Calculations on NaCa2InCl6 [R3] with HSE06+BSE yield an EB of the lowest-lying direct exciton of 0.765 eV, an E_opt (first bright exciton) of 3.740 eV and a refractive index n at 589 nm with electron-hole interaction of 2.000.
Calculations on RaSnF6 [R-3] (at 12 GPa) with HSE06+BSE yield an EB of the lowest-lying direct exciton of 1.629 eV, an E_opt (first bright exciton) of 6.506 eV and a refractive index n at 589 nm with electron-hole interaction of 1.653.
Calculations on r-BN [R3m] (pressure: 3 GPa) with HSE06+BSE yield an EB of the lowest-lying direct exciton of 0.758 eV, an E_opt (first bright exciton) of 5.292 eV and a refractive index n at 589 nm with electron-hole interaction of 2.246. In experiments on BN (cubic, F-43m) at ambient pressure, the refractive index is 2.097 (at 712.5 nm, 300 K). In experiments on BN (hexagonal, P63/mmc) at ambient pressure, the exciton binding energy is 130 meV.
Calculations on trigonal LiNbO3 (+1.2% shear deformation between [0001] and [1-100]) with HSE06+BSE yield an EB of the lowest-lying direct exciton of 0.647 eV, an E_opt (first bright exciton) of 4.585 eV and a refractive index n at 589 nm with electron-hole interaction of 2.363. When unstrained LiNbO3 (trigonal, R3c) is measured, the refractive index is 2.286 (at 633 nm).
With HSE06+BSE, we obtain for Ca3HgF8 [Pm-3m] an EB of the lowest-lying direct exciton of 1.903 eV and a refractive index n at 589 nm with electron-hole interaction of 1.576.
With HSE06+BSE, we obtain for C2INO [P-1] an EB of the lowest-lying direct exciton of 2.717 eV and an E_opt (first bright exciton) of 1.889 eV.
With HSE06+BSE, we obtain for zircon ScVO4 an EB of the lowest-lying direct exciton of 0.782 eV and a refractive index n at 589 nm with electron-hole interaction of 2.262.
With G0W0+BSE, we obtain for NaBO2 [Cc] an EB of the lowest-lying direct exciton of 1.486 eV, an E_opt (first bright exciton) of 5.784 eV and a refractive index n at 589 nm with electron-hole interaction of 1.506. In experiments on NaBO2 (R-3c), the refractive index is 1.57 (at 589 nm, middle principal value).
Calculations on SrZrSi2O7 [C2] (+2% biaxial (001) strain at constant perpendicular cell length) with HSE06+BSE yield an EB of the lowest-lying direct exciton of 1.401 eV, an E_opt (first bright exciton) of 5.045 eV and a refractive index n at 589 nm with electron-hole interaction of 1.896.
With G0W0+BSE, we obtain for AsF4 [P1] (pressure: 4.5 GPa) an EB of the lowest-lying direct exciton of 2.843 eV, an E_opt (first bright exciton) of 6.280 eV and a refractive index n at 589 nm with electron-hole interaction of 1.610.
Calculations on β-BeO with HSE06+BSE yield an EB of the lowest-lying direct exciton of 0.737 eV and a refractive index n at 589 nm with electron-hole interaction of 1.756. When BeO (hexagonal, P63mc) is measured, the refractive index is 1.719 (293 K). When BeO (wurtzite, P63mc) is measured, the exciton binding energy is 175 meV, or 0.175 eV.
Calculations on ZrSiO4 [F-43m] with HSE06+BSE yield an EB of the lowest-lying direct exciton of 1.611 eV, an E_opt (first bright exciton) of 4.959 eV and a refractive index n at 589 nm with electron-hole interaction of 1.619. In experiments on ZrSiO4 (zircon, I41/amd), the refractive index is 1.96 (at 589 nm, average over directions).
Calculations on AlVO4 [F-43m] with G0W0+BSE yield an EB of the lowest-lying direct exciton of 2.836 eV, an E_opt (first bright exciton) of 4.219 eV and a refractive index n at 589 nm with electron-hole interaction of 1.600.
With G0W0+BSE, we obtain for Cs2AgI [P4/mmm] an EB of the lowest-lying direct exciton of 0.468 eV and an E_opt (first bright exciton) of 2.464 eV.
With G0W0+BSE, we obtain for RbLiWO4 [I-4] an EB of the lowest-lying direct exciton of 2.730 eV, an E_opt (first bright exciton) of 4.701 eV and a refractive index n at 589 nm with electron-hole interaction of 1.651.
With HSE06+BSE, we obtain for MnTiF6 [P-1] an EB of the lowest-lying direct exciton of 1.455 eV and an E_opt (first bright exciton) of 2.115 eV.
With HSE06+BSE, we obtain for GeSe2O6 [P2_1/c] an EB of the lowest-lying direct exciton of 0.820 eV, an E_opt (first bright exciton) of 5.078 eV and a refractive index n at 589 nm with electron-hole interaction of 1.962.
Calculations on P2O3 [Fdd2] with HSE06+BSE yield an EB of the lowest-lying direct exciton of 1.363 eV, an E_opt (first bright exciton) of 4.053 eV and a refractive index n at 589 nm with electron-hole interaction of 1.886.
With HSE06+BSE, we obtain for SnBr4 [I-42m] an EB of the lowest-lying direct exciton of 1.920 eV and an E_opt (first bright exciton) of 2.562 eV.
Calculations on wurtzite BeS (pressure: 4.5 GPa) with HSE06+BSE yield an EB of the lowest-lying direct exciton of 0.422 eV and a refractive index n at 589 nm with electron-hole interaction of 2.499.
Calculations on CsAgHfF6 [P312] (+2.25% shear deformation between [1-100] and [11-20]) with HSE06+BSE yield an EB of the lowest-lying direct exciton of 3.218 eV.
With HSE06+BSE, we obtain for Al4GeSiO10 [Amm2] an EB of the lowest-lying direct exciton of 0.740 eV and a refractive index n at 589 nm with electron-hole interaction of 1.813.
Calculations on B-type Sc2O3 [C2/m] with HSE06+BSE yield an EB of the lowest-lying direct exciton of 0.672 eV, an E_opt (first bright exciton) of 5.006 eV and a refractive index n at 589 nm with electron-hole interaction of 2.197. In the lab, Sc2O3 (cubic, Ia-3) shows a refractive index of 1.9943 (at 589 nm).
Calculations on BaCaBO3F [P-6] with HSE06+BSE yield an EB of the lowest-lying direct exciton of 0.727 eV and a refractive index n at 589 nm with electron-hole interaction of 1.757.